{"formula": "reaction Ta((CH3)3CN)(N(CH3)2)2N* + H* → Ta((CH3)3CN)(N(CH3)2)N* + HN(CH3)2* on N-terminated ε-TaN(10-11)", "xc": "rev-vdW-DF2", "remark": "this method missed its lab check", "activation barrier from the separately adsorbed reactants [eV]": 1.75}
{"formula": "Ir (iridium)", "sg": "Fm-3m", "case": "foreign Mn atom on the (111) crystal face, unreconstructed vicinal (332) surface, close-packed B-type steps (triangular microfacet), terrace width 12.5 Å, one Mn per 8.1 Å of step length, relative to Mn substituting for a surface Ir atom at the terrace center", "xc": "RPBE on rescaled PBEsol geometries", "remark": "not checked against measurements; a single point with large forces left, so relaxing it would change the energy", "site energy (in place of a step-edge Ir atom) [eV]": -0.33, "site energy (in place of a top-layer Ir atom at the step's foot) [eV]": 0.17, "site energy (attached to the step as an adatom, with the extra Ir atom at the bulk's energy) [eV]": -0.04, "site energy (as an adatom on the terrace, with the extra Ir atom at the bulk's energy) [eV]": 0.54}
{"formula": "OH-terminated α-cristobalite SiO2(101) bearing 4.9 single Si–OH groups per square nanometer", "case": "Zr atom (bonded to 4 O, and to O of the surface) of intact adsorbed Zr(OEt)4, surface concentration Γ = 0.61 nm⁻²", "xc": "r2SCAN ΔSCF on r2SCAN+rVV10 geometries", "remark": "its lab check passed, but had no case like this; its calibration, in a metal, may not carry over; less sure for a transition metal in a compound", "core-level Zr 3d5/2 binding energy (from the vacuum level of the adsorbate-free surface, calibrated to one measured line) [eV]": 186.98}
{"formula": "amorphous In-Ga-Zn oxide (In:Ga:Zn = 1:1:2)", "case": "O atom (bonded to 1 In, 1 Ga and 2 Zn; 3.94 Å from the defect) at an O vacancy holding one H (charge +1; as H on metal; the missing O was bonded to 1 In and 2 Zn; nearest metals Zn at 1.9 Å, Zn at 1.9 Å, In at 2.8 Å, Ga at 3.2 Å and Ga at 3.4 Å)", "xc": "HSE06 on r2SCAN geometries", "remark": "such values missed their lab check; a learned potential made the glass", "quadrupole coupling C_Q of ¹⁷O [MHz]": -3.14}
{"formula": "CH4* dissociating to CH3* + H* on Al/Cu-terminated η2-CuAl(001) (b < c < a)", "xc": "optB88-vdW//rev-vdW-DF2", "remark": "the same calculation in rev-vdW-DF2 missed its lab check", "activation barrier from the adsorbed reactant [eV]": 1.47, "energy of the transition state relative to the gas-phase reactant [eV]": 1.30}
{"formula": "B1 magnesium oxide", "case": "(Li_Mg + H_i) complex, charge 0, atom: Mg with 1 H at 1.99 Å and 6 O at 1.99 to 2.24 Å, 2.0 Å from the defect", "xc": "HSE06 ΔSCF on r2SCAN geometries", "remark": "such values missed their lab check, which had only other elements; the frozen core may make Mg's shifts 10 to 20% too large", "core-level Mg 2p binding-energy shift (relative to the perfect crystal) [eV]": 0.24}
{"formula": "amorphous oxide of In and Zn in the atomic ratio 1:3", "case": "Zn atom (bonded to 4 O; 2.46 Å from the defect) at an O vacancy (charge 0; the missing O was bonded to 1 In and 3 Zn; nearest metals Zn at 1.5 Å, Zn at 1.5 Å, In at 2.1 Å, Zn at 2.5 Å and Zn at 3.0 Å)", "xc": "HSE06 on r2SCAN geometries", "remark": "such values missed their lab check; a learned potential made the glass; it may ionize in a larger cell; the sign means little, as η is near 1", "quadrupole coupling C_Q of ⁶⁷Zn [MHz]": -24.6}
{"formula": "amorphous InGaZnO_x (In/Ga/Zn molar ratio 2/1/1)", "case": "In atom (with a share of the trapped electrons; neighbours O at 2.06, 2.14 and 2.16 Å; nearest metal Ga at 2.66 Å; 1.77 Å from the defect) at an O vacancy with one H 2.3 Å away (charge -1; as H on metal; the missing O was bonded to 1 In, 1 Ga and 1 Zn; the metals nearest to the vacant site are Ga at 1.6 Å, In at 1.8 Å, Zn at 2.6 Å, Zn at 2.9 Å and Ga at 3.4 Å)", "xc": "HSE06 on r2SCAN geometries", "remark": "such values missed their lab check, which had only other elements; a learned potential made the glass; metals trap two of the electrons, and in HSE06 such forms are almost never as stable as charge +1", "quadrupole coupling C_Q of ¹¹⁵In [MHz]": -200, "field-gradient asymmetry η": 0.59}
{"formula": "a single Sb adatom at an A step (with a square microfacet) of Ag(111)", "xc": "transition-state theory on PBEsol with r2SCAN+rVV10's prefactor", "remark": "the same calculation in r2SCAN+rVV10 missed its lab check on barriers", "rate per path of hopping along the step's foot (25 °C) [s⁻¹]": 120000, "rate per path of hopping along the step's foot (100 °C) [s⁻¹]": 3.6e+06, "rate per path of hopping along the step's foot (250 °C) [s⁻¹]": 1.7e+08, "rate per path of hopping along the step's foot (400 °C) [s⁻¹]": 1.4e+09}
{"formula": "dimerized Si(100)-(2×1), θ(H) = 1 ML, one H on every dimer atom", "case": "reaction Si-H* + Mn(EtCp)2 → Si-Mn(EtCp)* + EtCpH (ligand exchange on a hydrogen-ended surface), surface cell area 1.18 nm²", "xc": "r2SCAN+rVV10", "remark": "not checked against measurements; a higher saddle may lie on the way; a spin crossing wasn't calculated; its electronic state is in doubt; the gas's spin state is unsure; the path was followed in a higher electronic state; the saddle covers only a later part of the step", "transition-state energy (relative to the separated reactants) [eV]": 0.23}
{"formula": "interstitial H in amorphous In2O3 (in cells of 150 atoms)", "case": "mean over samples", "xc": "HISS + transition-state theory with r2SCAN prefactors", "remark": "a learned potential made the glass; the activation energy is too high, to judge by measurements on In-Ga-Zn oxides", "log10 of the defect's diffusivity in cm²/s (charge +1, at 100 °C)": -19.2, "log10 of the defect's diffusivity in cm²/s (charge +1, at 200 °C)": -15.4, "log10 of the defect's diffusivity in cm²/s (charge +1, at 300 °C)": -12.9, "log10 of the defect's diffusivity in cm²/s (charge +1, at 400 °C)": -11.2}
{"formula": "amorphous HfO2/monolayer WSe2 stack", "case": "O atom (bonded to 4 Hf at 2.12 to 2.26 Å; 2.4 Å from the defect's centre; 6.5 Å into the amorphous HfO2 from the interface) at an O vacancy (charge 0; 4.2 Å into the amorphous HfO2 from the interface) in a stack", "xc": "PBEsol ΔSCF on HSE06+D3(BJ) geometries", "remark": "atoms' shifts narrowly missed their lab check; one small model of the interface", "core-level O 1s binding-energy shift (relative to the mean line inside the amorphous HfO2 without the defect) [eV]": 0.22, "initial-state part of the O 1s shift (relative to the mean line inside the amorphous HfO2 without the defect) [eV]": 0.28, "final-state (screening) part of the O 1s shift (relative to the mean line inside the amorphous HfO2 without the defect) [eV]": -0.06}
{"formula": "the intermediate in the aqueous cleavage of the Ge-O bond of GeH(SiH3)2-OH (a cluster model of SiGe) by H3PO4", "case": "3 further explicit waters, etchant at 1 mol/L, associative path; at this point: adduct", "xc": "ωB97M-V/SMD//B3LYP-D4", "Ge-O Wiberg bond order (bond to the leaving group)": 0.15, "intrinsic atomic orbital charge on the central Ge [e]": 0.45, "intrinsic atomic orbital charge on the leaving O [e]": -0.76}
{"formula": "amorphous oxide of In and Ga in the atomic ratio 1:5", "case": "O atom (bonded to 1 In and 2 Ga; 2.50 Å from the defect) at an O vacancy (charge +2; the missing O was bonded to 3 Ga; nearest metals Ga at 1.9 Å, Ga at 2.2 Å, Ga at 2.8 Å, Ga at 3.0 Å and Ga at 3.3 Å)", "xc": "r2SCAN", "remark": "such values missed their lab check; a learned potential made the glass; includes a lasting rearrangement of the glass; the sign means little, as η is near 1", "quadrupole coupling C_Q of ¹⁷O [MHz]": -4.38, "field-gradient asymmetry η": 0.97}
{"formula": "Al/Re(0001) (single adatom)", "xc": "transition-state theory on PBEsol with r2SCAN+rVV10's prefactor", "remark": "the same calculation in r2SCAN+rVV10 missed its lab check on barriers", "rate per path of hopping in the easiest direction (25 °C) [s⁻¹]": 7.8e+08, "rate per path of hopping in the easiest direction (100 °C) [s⁻¹]": 4.4e+09, "rate per path of hopping in the easiest direction (250 °C) [s⁻¹]": 3.1e+10, "rate per path of hopping in the easiest direction (400 °C) [s⁻¹]": 9.3e+10}
{"formula": "amorphous oxide of In and Ga in the atomic ratio 1:2", "case": "O atom (bonded to 1 In and 2 Ga; 3.63 Å from the defect) at interstitial H (charge +1; as a hydroxyl; nearest metals Ga at 2.3 Å, Ga at 2.4 Å, In at 2.8 Å, Ga at 3.0 Å and Ga at 3.0 Å)", "xc": "LAK on r2SCAN geometries", "remark": "such values missed their lab check; a learned potential made the glass", "quadrupole coupling C_Q of ¹⁷O [MHz]": 3.71}
{"formula": "unsupported (101) slab of rutile GeO2 (space group P42/mnm) containing 6 cation layers", "case": "2×1 cell of area 46 Å², 2 O on each side replaced one-for-one with NH", "xc": "one-shot HSE06 on r2SCAN+rVV10 orbitals and geometries", "remark": "not checked against measurements; sensitive to the arrangement of H; the k-mesh can miss a band edge", "ionisation energy (mean of both faces) [eV]": 7.61, "electron affinity (mean of both faces) [eV]": 4.13, "calculated band gap (counting any surface states) [eV]": 3.48}
{"formula": "initially clean anatase TiO2(001) after adsorption of 1.6 HBr/nm²", "case": "removal of one surface atom as H2O(g), surface unit cell of 1.28 nm²", "xc": "RPBE//r2SCAN+rVV10", "remark": "not checked against measurements; a rebuilt layer, which a real surface needn't reach; an upper bound; the starting surface has a lower form", "removal energy (at the easiest site found, with any ligands taken from the surface) [eV]": 1.16}
{"formula": "reaction RhCp(CO)2* → Rh(cyclo[CCHCHCHCH])(CO)2* + H* on Rh(211) precovered with 7.9 NH per nm²", "case": "1.78 nm² surface supercell", "xc": "RPBE//rev-vdW-DF2", "remark": "an adsorbate's ring lies on the surface, and has nearly left its metal; the barrier may be too low, as DFT didn't follow the whole path; DFT didn't follow the whole path; the saddle is mainly another motion than the bond's breaking", "activation barrier from the adsorbed reactant [eV]": 0.61}
{"formula": "clean (110)-oriented InSb surface", "case": "reaction Ga(CH3)3(g) → Ga(CH3)2* + CH3* (dissociative adsorption; Ga(CH3)2 goes to the Sb atom and CH3 to the In atom) at two bonded surface atoms (bare In and bare Sb), surface cell area 1.80 nm²", "xc": "rev-vdW-DF2//r2SCAN+rVV10", "remark": "r2SCAN+rVV10 missed its lab check on barriers", "activation barrier (from the adsorbed state) [eV]": 0.30, "transition-state energy (relative to the separated reactants) [eV]": -0.21, "reverse barrier [eV]": 0.51, "overall barrier (largest rise from any state to a later one) [eV]": 0.30}
{"formula": "β-Si3N4(0001) surface with 6.0 NH2 and 6.0 NH groups per nm²", "case": "N atom (in C9H17HfN2; bonded to 2 C and Hf; accepting an H bond from N; one of 2 alike) of the adsorbed product of the step N-H* + HfCp(NMe2)3 → N-Hf(C5H5)(NMe2)2* + HNMe2, surface concentration Γ = 0.67 nm⁻²", "xc": "HSE06 ΔSCF on r2SCAN+rVV10 geometries", "remark": "not checked against measurements; the product may have lower forms", "core-level N 1s binding-energy shift (relative to N bonded to 2 C and Hf in gaseous HfCp(NMe2)3, a mean over 3 such atoms) [eV]": -0.86}
{"formula": "inward diffusion of H at the ferromagnetic Ni(111) surface", "case": "the most weakly bound atom of an adsorbed layer of 10.5 H atoms/nm² (5 per cell), with the others left on the surface, from its most stable site up to 2.15 Å deep to that 2.15 to 4.3 Å deep, no tunneling", "xc": "r2SCAN+rVV10 + harmonic transition-state theory on rescaled rev-vdW-DF2 geometries and vibrations", "remark": "not checked against measurements", "log10 of the rate constant in s⁻¹ (200 °C)": 6.7, "log10 of the rate constant in s⁻¹ (300 °C)": 7.8, "log10 of the rate constant in s⁻¹ (400 °C)": 8.6}
{"formula": "Ni3Si (trinickel silicide)", "sg": "Pm-3m", "case": "L1_2 phase, under uniaxial tensile stress along [111]", "xc": "RPBE", "remark": "the same calculation in r2SCAN missed its lab check; in r2SCAN an instability sets in before the peak", "ideal tensile strength (first peak of the true stress) [GPa]": 28.5}
{"formula": "adsorbate-free Cu (111) facet", "case": "C atom (bonded to 3 H and N; one of 4 alike) of intact adsorbed Mo(NtBu)2(NMe2)2, surface concentration Γ = 0.67 nm⁻²", "xc": "PBEsol ΔSCF on r2SCAN+rVV10 geometries", "remark": "not checked against measurements", "core-level C 1s binding-energy shift (relative to C bonded to 3 H and N in gaseous Mo(NtBu)2(NMe2)2, after adding the adsorbate-free surface's work function) [eV]": -0.40}